palladium (Pd) was studied in PBEsol, where its nearest-neighbor distance averaged over all atoms equals 2.739 Å, its length of lattice vector a equals 3.873 Å and its mean distance between the palladium site and the 12 closest atoms equals 2.739 Å. Experiment gives it a = 3.891 Å (fcc). A freestanding sheet of HfSSe (fixed PtSSe cell) was studied in LDA, where its nearest-neighbor distance averaged over all atoms equals 2.536 Å, its thickness between the outermost atoms equals 3.213 Å and its mean distance between the hafnium site and the 6 closest atoms equals 2.566 Å. TiMo (P4/mmm) (fixed TiAl cell) was studied in PBE, where its nearest-neighbor distance averaged over all atoms equals 2.821 Å and its mean distance between the molybdenum site and the 12 closest atoms equals 2.842 Å. Within PBEsol, ordered Ga0.5Al0.5P0.5Sb0.5 (Pmm2) (under +2.25% shear between [010] and [001]) is found to have a nearest-neighbor distance averaged over all atoms of 2.455 Å, a shortest Sb–neighbor distance in the first coordination shell of 2.585 Å and a maximum distance from Sb to its first-shell neighbors of 2.616 Å. Within PBEsol, Sn2PbSi (R3m) (on the lattice of Sn2GeSi) is found to have a nearest-neighbor distance averaged over all atoms of 2.578 Å and a mean distance between the lead site and the 4 closest atoms of 2.666 Å. CrPt2B3 (Amm2) (fixed CrNi2B3 cell) was studied in PBEsol, where its nearest-neighbor distance averaged over all atoms equals 1.915 Å and its mean distance between the platinum site and the 7 closest atoms equals 2.171 Å. CdHg5Te6 (C2) ((001) biaxial strain, ε_∥ = +3%, ε_⊥ = 0) was studied in PBE, where its nearest-neighbor distance averaged over all atoms equals 2.742 Å, its shortest Cd–neighbor distance in the first coordination shell equals 2.835 Å and its maximum distance from Cd to its first-shell neighbors equals 3.046 Å. Within LDA, a freestanding sheet of hafnium diselenide (HfSe2) (+2.4% in-plane uniaxial strain perpendicular to the shortest lattice vector) is found to have a nearest-neighbor distance averaged over all atoms of 2.637 Å, a thickness between the outermost atoms of 3.088 Å, a shortest Se–neighbor distance in the first coordination shell of 2.637 Å, a maximum distance from Se to its first-shell neighbors of 2.656 Å and a transverse in-plane strain ε_trans of -0.419 %. Cd6S5Te (P3m1) (-2.25% biaxial strain in the (0001) plane, other dimensions held) was studied in PBEsol, where its nearest-neighbor distance averaged over all atoms equals 2.511 Å, its shortest Cd–neighbor distance in the first coordination shell equals 2.464 Å and its maximum distance from Cd to its first-shell neighbors equals 2.767 Å. A freestanding sheet of MoVS4 (in-plane uniaxial ε = +2%, ⊥ shortest lattice translation, other dimensions kept constant) was studied in PBEsol, where its nearest-neighbor distance averaged over all atoms equals 2.356 Å, its thickness between the outermost atoms equals 3.030 Å, its shortest Mo–neighbor distance in the first coordination shell equals 2.388 Å and its maximum distance from Mo to its first-shell neighbors equals 2.396 Å. Within PBEsol, a freestanding sheet of cadmium iodide (CdI2) is found to have a nearest-neighbor distance averaged over all atoms of 2.975 Å, a thickness between the outermost atoms of 3.416 Å, a length of lattice vector a of 4.220 Å and a mean distance between the cadmium site and the 6 closest atoms of 2.975 Å. BiSbSe3 (R3m) ((0001) biaxial strain, ε_∥ = +1%, ε_⊥ = 0) was studied in PBE+D3(BJ), where its nearest-neighbor distance averaged over all atoms equals 2.876 Å, its shortest Bi–neighbor distance in the first coordination shell equals 2.867 Å and its maximum distance from Bi to its first-shell neighbors equals 3.069 Å. titanium dioxide (TiO2) (P3121) (fixed SnO2 cell) was studied in PBEsol, where its nearest-neighbor distance averaged over all atoms equals 1.803 Å and its mean distance between the titanium site and the 4 closest atoms equals 1.809 Å. ScCrFeCoO6 (R3) (under +1.5% shear between [1-100] and [0001]) was studied in PBEsol, where its nearest-neighbor distance averaged over all atoms equals 1.937 Å, its shortest Fe–neighbor distance in the first coordination shell equals 1.955 Å and its maximum distance from Fe to its first-shell neighbors equals 2.127 Å. ScBN2 (Pmma) (fixed AlBN2 cell) was studied in rVV10, where its nearest-neighbor distance averaged over all atoms equals 1.509 Å and its mean distance between the scandium site and the 3 closest atoms equals 1.849 Å. Within PBE, 19H-silicon carbide ((10-10) biaxial strain, ε_∥ = +2%, ε_⊥ = 0) is found to have a nearest-neighbor distance averaged over all atoms of 1.911 Å, a shortest Si–neighbor distance in the first coordination shell of 1.910 Å and a maximum distance from Si to its first-shell neighbors of 1.942 Å.